When PCl3 adsorbed on Si(100)-(2×1), with one Cl on each dimer atom (coverage 0.85 per nm², intact) is calculated with r²SCAN+rVV10, the shortest nonbonded distance from adsorbate P to surface Cl is 3.51 Å and the largest change in P-Cl bond length on adsorption is 0.007 Å.